* zinc-blende SiGe, germanium–silicon divacancy (Va_Ge–Va_Si), an ordered alloy, charge -1, spin 1/2, about C1 symmetry, nucleus: Ge with 4 Si at 2.41 to 2.60 Å, 5.32 Å from the atom with the most spin: PBEsol on HSE06 geometries (remark: the ground state is unsure; sensitive to the k-mesh; rough, as it's sensitive to the k-mesh; the isotropic part lacks core polarization) a_iso(⁷³Ge) -15.1 MHz, ⁷³Ge anisotropic hf coupling A_aniso (A∥ = A_iso + 2A_aniso) -1.48 MHz
* diamond-cubic Ge in Fd-3m, vacancy of Ge next to interstitial F, at the measured lattice, charge -2, spin 1/2, about C1 symmetry, nucleus: Ge with 3 Ge at 2.46 to 2.52 Å and 1 F at 2.60 Å, with the most spin: HSE06 (remark: probably depends on the cell's size; sensitive to the k-mesh; the isotropic part lacks core polarization) a_iso(⁷³Ge) -234 MHz, ⁷³Ge anisotropic hf coupling A_aniso (A∥ = A_iso + 2A_aniso) -9.61 MHz